{"formula": "Al2BAs3", "sg": "I-4m2", "case": "on the lattice of Al2BP3", "xc": "LDA", "remark": "without LO-TO splitting", "highest-frequency Γ mode without LO–TO splitting [cm⁻¹]": 656}